* rutile TiO2, palladium dopant on a titanium site, charge -2, spin 1, about D2h symmetry, nucleus: Ti with 6 O at 1.86 to 2.00 Å, 3.57 Å from the atom with the most spin, mean of 4 alike: HSE Voronoi spin population of the atom 0.024 electrons, p-orbital spin population in the atom's PAW sphere 0.001 electrons, d-orbital spin population in the atom's PAW sphere 0.025 electrons
* amorphous In-Ga-Zn oxide (In:Ga:Zn = 1:3:6), Zn atom (neighbours O at 1.90, 2.17 and 2.17 Å; H at 1.57 Å; nearest metal Zn at 2.82 Å; 1.57 Å from the defect) at interstitial H (charge -1; as H on metal; nearest metals Zn at 1.6 Å, Zn at 1.8 Å, Ga at 2.5 Å, Zn at 3.1 Å and In at 3.2 Å): r²SCAN (remark: such values missed their lab check; a learned potential made the glass; usually not the lowest form at this charge; the sign means little, as η is near 1) nuclear quadrupole coupling constant C_Q of ⁶⁷Zn -42.8 MHz, electric field gradient asymmetry parameter 0.90
* Ru(cyclo[CH2CHCHCHCHCH])* dissociation on Al/Ru-terminated RuAl(110) (yielding Ru* + cyclo[CH2CHCHCHCHCH]*): rev-vdW-DF2 (remark: this method puts whole depositions too far uphill; an adsorbate's ring lies on the surface, and has nearly left its metal) reaction energy E_rxn, non-interacting separate adsorbates 0.38 eV
* one F atom on freestanding graphene with a 21.8° 5-7 tilt boundary: RPBE-D3(0) on r2SCAN+rVV10 geometries (remark: r2SCAN+rVV10 missed the one such barrier measured; bonds of the sheet break open; the atom probably desorbs more easily than it passes; partly strain, at r2SCAN+rVV10's lattice constant) activation energy for crossing the sheet from the site where it lands 5.25 eV
* zinc-blende GaP (F-43m, cubic), oxygen dopant on a phosphorus site complexed with the hydrogen interstitial, charge +1, spin 1/2, about Cs symmetry, nucleus: Ga with 4 P at 2.35 to 2.36 Å, 3.73 Å from the atom with the most spin, mean of 2 alike: HSE (remark: this charge is never the stable one; the isotropic part lacks core polarization) principal value of A(⁶⁹Ga) closest to zero 67.6 MHz, ⁶⁹Ga principal hyperfine coupling constant (second largest in magnitude) 69.1 MHz, principal value of A(⁶⁹Ga) with the greatest magnitude 83.6 MHz
* Al7BN8 (Cm), interstitial Ta, an ordered alloy, with the pure elements as reservoirs: HSE (remark: a lower state may be missing; the guest may have taken a host atom's site; a hybrid suits this metal reservoir poorly; not checked against measurements) defect formation energy E^f for a mid-gap Fermi level 3.45 eV, defect charge state q (E_F at midgap) 3 e, charge-state +3 formation energy (E_F at the VB maximum) -4.12 eV, charge-state +2 formation energy (E_F at the VB maximum) -1.55 eV
* wurtzite BeO, scandium dopant on a beryllium site: r²SCAN nearest-neighbour distance d_NN of Sc (neighbour: O), charge -2 2.00 Å, displacement of Sc from the lattice site in charge state -2 0.48 Å, nearest-neighbour distance d_NN of Sc (neighbour: O), charge -3 1.98 Å, displacement of Sc from the lattice site in charge state -3 0.49 Å
* non-crystalline In–Ga–Zn oxide with [In]:[Ga]:[Zn] = 1:1:4, O atom (bonded to 1 In and 2 Zn at 1.92 to 2.06 Å), defect-free, quenched sample 5: LAK on r2SCAN geometries (remark: such values missed their lab check; a learned potential made the glass) nuclear quadrupole coupling constant C_Q of ¹⁷O 3.54 MHz
* Hf0.5Zr0.5O2 (polar orthorhombic, Pca2_1) with Sr on 3.12% of cation sites and O-site vacancies of which 1.56% of O sites are compensating and 3.12% uncompensated, stress-free, one quasi-random Zr16Hf15SrO61 cell: r2SCAN+rVV10 Sr effective coordination number 5.8, mean bond length around Sr 2.463 Å, Hf effective coordination number 6.6, mean bond length around Hf 2.126 Å, Zr effective coordination number 6.3, mean bond length around Zr 2.142 Å
* adsorbate-free CaO(100), reaction Ca* + 2 HCl(g) + 2 NH3(g) → Ca vacancy holding 2 H + CaCl2(NH3)2(g) at a top Ca atom (originally bonded to 5 O), 1.37 nm² cell: rev-vdW-DF2//r2SCAN+rVV10 (remark: not checked against measurements) energy change of the overall reaction per etched atom -1.73 eV
* the reaction Al(CH3)3I* → Al(CH3)2I* + CH3* on Mo(111): r2SCAN+rVV10//rev-vdW-DF2 (remark: this method puts whole depositions too far uphill) reaction energy E_rxn, non-interacting separate adsorbates -1.83 eV
* Ge(100)-(2×1), with one H on each dimer atom, after adsorbing 2.3 HCl per nm², removal of one surface atom as GeH2(g), 1.28 nm² cell: RPBE//r2SCAN+rVV10 (remark: not checked against measurements; a rebuilt layer, which a real surface needn't reach; an upper bound) lowest removal energy found among the sites, with any ligands supplied by the surface 1.80 eV
* monoclinic HfO2, aluminum dopant on a hafnium site complexed with a scandium dopant on a hafnium site, charge -1, spin 1/2, about C1 symmetry, nucleus: Hf with 7 O at 2.03 to 2.29 Å, 2.12 Å from the atom with the most spin: HSE (remark: this charge is never the stable one; the isotropic part lacks core polarization) isotropic component of the ¹⁷⁷Hf hyperfine tensor -23.5 MHz, dipolar ¹⁷⁷Hf hyperfine coupling constant T (A∥ = a_iso + 2T) 0.74 MHz
* amorphous In-Ga-Zn oxide (In:Ga:Zn = 2:3:1), O atom (bonded to 3 In and 1 Ga; to 2 In and 1 Ga without the defect; 2.97 Å from the defect) at an O vacancy holding two H (charge 0; as two H on metals; the missing O was bonded to 2 In and 1 Ga; nearest metals Ga at 1.8 Å, In at 2.1 Å, In at 2.5 Å, Ga at 3.0 Å and Zn at 3.0 Å): r²SCAN (remark: not checked against measurements; a learned potential made the glass; with the core hole its sign may differ) initial-state contribution to the O 1s binding energy shift from the average over O atoms in the defect-free film -0.17 eV, initial-state ΔBE(O 1s) vs. the same atom without the defect 0.08 eV
* the aqueous cleavage of the Ge-Ge bond of GeH2(GeH3)-GeH3 (a cluster model of germanium) by HF, 1 further explicit water, etchant at 1 mol/L, direct path with no adduct: r2SCAN-D4/SMD//B3LYP-D4 (remark: this method missed its lab check; ωB97M-V's barriers for Ge and SiGe are far above those from measured etch rates) ΔG‡ at 25 °C (maximum rise in G from the reactants or any prior minimum) 189.5 kJ mol⁻¹, log10(k_Eyring/s⁻¹) per bond at 25 °C with 1 mol/L etchant -20.4
* amorphous Si3N4 (F: 4.3 nm⁻², NH: 4.3 nm⁻²), surface N atom (bonded to H and 3 Si; donating an H bond to O; 1.3 Å below the adsorbate-free surface's top heavy atom) beside reacted acetic acid (split into C2H3O2 (on Si) and H (on N)), coverage 0.86 per nm²: HSE06 ΔSCF on r2SCAN+rVV10 geometries (remark: its lab check passed, but had no case like this; one small patch, and a learned potential made the glass; the surface is metastable, as it has a lower form; other products may be lower) N 1s BE (vs. E_vac of the adsorbate-free surface, one-point calibration to experiment) 404.54 eV, XPS chemical shift of N 1s from the substrate component 1.63 eV
* the aqueous cleavage of the Si-N bond of Si(OH)3-NHSiH3 (a cluster model of silicon nitride) by water (helped by H2SO4), 3 further explicit waters, etchant at 1 mol/L, its parts already together, associative path: ωB97M-V/SMD//B3LYP-D4 (remark: this method missed its lab check) electronic energy of the reactant complex relative to the isolated reactants -52.3 kJ mol⁻¹
* Au (Fm-3m), Be migration by the vacancy mechanism, on Au's site, paired with a vacancy of Au: PBEsol on r2SCAN geometries (remark: not checked against measurements) migration energy for three-dimensional diffusion 0.20 eV, highest transition-state energy among the impurity hops, referenced to the ground-state impurity–vacancy complex 0.20 eV, impurity–vacancy binding energy (positive if attractive) 0.10 eV
* amorphous SnO2, reaction Sn-O + HCl → Sn-Cl + H-O of one molecule with one Sn-O bond, at one 1.92 Å bond picked for a low transition state, with the attacked Sn bonded to 6 O, and the leaving O to 2 Sn at an angle of 140° to the bond: r2SCAN+rVV10 (remark: a learned potential made the glass; other bonds change too; the molecule falls apart with no barrier; the attacked bond doesn't fully break) ZPVE contribution to the reaction energy ΔE_r (w.r.t. the gas-phase reactant and guest-free glass) 0.17 eV
* m-ZrO2, carbon dopant on an oxygen site complexed with a calcium dopant on a zirconium site, charge -1, spin 1/2, on the O site with 3 Zr at a mean 2.09 Å, about C1 symmetry, nucleus: Ca with 6 O at 2.21 to 2.42 Å, part of the defect, 2.99 Å from the atom with the most spin: DD-PBE0 on HSE06 geometries (remark: the isotropic part lacks core polarization) isotropic ⁴³Ca hyperfine coupling a 0.62 MHz, anisotropic ⁴³Ca hyperfine constant b (A∥ = a + 2b) -0.07 MHz
* ferroelectric o-phase (Pca21) ZrO2 (001) layer between two grounded Hf (0001) contacts, 8 cation planes thick, hcp Hf strained to fit the film, abrupt single-domain model, polarization counted from cubic fluorite: r2SCAN+rVV10 (remark: not checked against measurements) minor principal strain imposed on the electrode to fit the film (positive in tension) -4.7 %, higher principal misfit strain in the electrode fitted to the film (+ tensile, − compressive) -4.4 %
* In-Ga-O in the amorphous phase (In:Ga at. ratio 1:2), H atom (of a hydroxyl; nearest O at 0.973 and 2.21 Å; its O has Ga at 1.95 Å (which has 5 O), Ga at 2.06 Å (5 O), In at 2.39 Å (6 O)) at interstitial H (charge +1; as a hydroxyl; nearest metals Ga at 2.3 Å, Ga at 2.4 Å, In at 2.8 Å, Ga at 3.0 Å and Ga at 3.0 Å): HSE06 on r2SCAN geometries (remark: such values missed their lab check, which had only other elements; a learned potential made the glass) electric quadrupole coupling constant C_Q of the ²H nucleus 0.279 MHz, electric field gradient asymmetry parameter 0.08
* Sn on Ga's site near the interface of amorphous SiO2 on β-Ga2O3(-201), 2.6 Å into the β-Ga2O3 from interface 1: HISS (remark: one site in one model; shallow levels aren't counted) stable charge across the gap of β-Ga2O3 1 e
* gaseous Ti(C5Me5)H3, name: trihydrido(pentamethylcyclopentadienyl)titanium: ωB97M-V without VV10//ωB97X-D3(BJ) (remark: not checked against measurements) average static electronic dipole polarizability 23.2 Å³
* cubic In2O3, aluminum dopant on an indium site complexed with a tungsten dopant on an indium site, in its lowest form at each charge: DD-r2SCAN (remark: not checked against measurements) lowest principal elastic dipole moment at charge +3 and E_F = E_v (positive sign: defect expands the lattice) -12.6 eV, intermediate principal component of the defect elastic dipole in charge state +3, Fermi energy at the valence-band maximum, positive for a defect that expands the host -11.4 eV, elastic dipole tensor, max. principal value (q = +3, E_F at VBM, > 0 for expansion) -10.9 eV
* O-doped InN (P63mc, 2.78% of N sites substituted, 8.9×10²⁰ cm⁻³), periodic array of neutral dopants, at the undoped r2SCAN lattice, no spin-orbit coupling: HSE06 on r2SCAN geometries (remark: not checked against measurements) number of conduction electrons per impurity atom 1, calculated E_g (undoped host) 0.660 eV
* free-standing SLG, one impact of a neutral 25 eV Ar atom, incident along the normal, on a line that passes 0.76 Å from C at the top and 0.86 Å from C at the top, slab at 0 K, at the moment of the greatest force on the projectile: r2SCAN molecular dynamics (remark: one trajectory, not a mean) force on the incident particle 23.6 eV/Å, d(projectile–nearest C) 1.71 Å, projectile depth below the topmost host atom (negative if above) -1.15 Å, E_kin,proj 6.70 eV
* gaseous BCl2(hmds), name: (bis(trimethylsilyl)amino)dichloroborane: binary-encounter-Bethe (BEB) theory on Hartree-Fock orbitals with an ωB97M-V threshold (remark: not checked against measurements) total electron impact ionisation cross-section at 10 eV 0.0872 Å², total electron impact ionisation cross-section at 12 eV 0.421 Å², total electron impact ionisation cross-section at 15 eV 2.89 Å², total electron impact ionisation cross-section at 20 eV 10.4 Å², total electron impact ionisation cross-section at 30 eV 21.2 Å², total electron impact ionisation cross-section at 50 eV 30.2 Å²
* In-Zn-O in the amorphous phase (In:Zn at. ratio 1:2), H atom (of a hydroxyl; nearest O at 0.971 and 2.17 Å; its O has Zn at 2.05 Å (which has 4 O), Zn at 2.12 Å (4 O), In at 2.25 Å (6 O)) at interstitial H (charge +1; as a hydroxyl; nearest metals Zn at 2.4 Å, Zn at 2.5 Å, In at 2.7 Å, In at 2.7 Å and Zn at 3.0 Å): HSE06 on r2SCAN geometries (remark: such values missed their lab check, which had only other elements; a learned potential made the glass) electric quadrupole coupling constant C_Q of the ²H nucleus 0.288 MHz, electric field gradient asymmetry parameter 0.04
* reaction Rh(acac)(cod)* → Rh(CH3C(O)CHC(CH2)O)(cod)* + H* on Rh(111) precovered with 7.6 O per nm², 1.57 nm² cell, acac: acetylacetonate, cod: 1,5-cyclooctadiene: optB88-vdW//rev-vdW-DF2 (remark: the same calculation in rev-vdW-DF2 missed its lab check on clean surfaces' barriers; the layer has a lower arrangement that the search missed; the layer rearranges into a higher form than its reference, and a lower one may exist; the search may have missed a lower arrangement of the layer) change in transition-state energy from the clean surface, with both energies relative to the gas 1.32 eV
* InS/SnSe2 bilayer with InS in the GaSe structure on top, antiparallel, AbC BaaB stacking, sites lettered from the bottom, anions in capitals, strained to a common lattice: HSE06 on r2SCAN+rVV10 geometries (remark: not checked against measurements) calculated energy gap 1.47 eV
* PtAl (P213), free-standing 3.1 nm thick (110) film, 54 atomic layers, both faces Al-terminated and cut 0.65 Å above the next Al/Pt layer, 300 K, current along [001], by projection on atomic spheres: r²SCAN G_surf/G_total (ballistic, surface states having over 75% of their weight within 5 Å of the surface) 11 %